At the r2SCAN level, a Zn atom (with a share of the trapped electrons; neighbours O at 1.96 and 1.96 Å; nearest metal Zn at 2.37 Å; 4.57 Å from the defect) at interstitial H (charge -1; as a hydroxyl; nearest metals Zn at 2.4 Å, Zn at 2.4 Å, Ga at 2.5 Å, Zn at 2.9 Å and Zn at 3.1 Å) in a-Ga-Zn-O (cation ratio Ga:Zn = 1:2) (remark: such values missed their lab check; a learned potential made the glass; metals trap two of the electrons, and in HSE06 such forms are almost never as stable as charge +1; includes a lasting rearrangement of the glass) shows a ⁶⁷Zn quadrupolar coupling constant C_Q of 43.7 MHz and an asymmetry parameter η of the electric field gradient tensor of 0.42.
At the HSE06 on r2SCAN geometries level, a Zn atom (bonded to 4 O; 3.44 Å from the defect) at an O vacancy with one H 2.3 Å away (charge -1; as H on metal; the missing O was bonded to 2 Ga and 1 Zn; the metals nearest to the vacant site are Ga at 1.6 Å, Ga at 1.8 Å, Zn at 2.5 Å, Zn at 2.9 Å and Zn at 3.3 Å) in a-Ga-Zn-O (cation ratio Ga:Zn = 1:5) (remark: such values missed their lab check; a learned potential made the glass; metals trap two of the electrons, and in HSE06 such forms are almost never as stable as charge +1) shows a ⁶⁷Zn quadrupolar coupling constant C_Q of -17.6 MHz.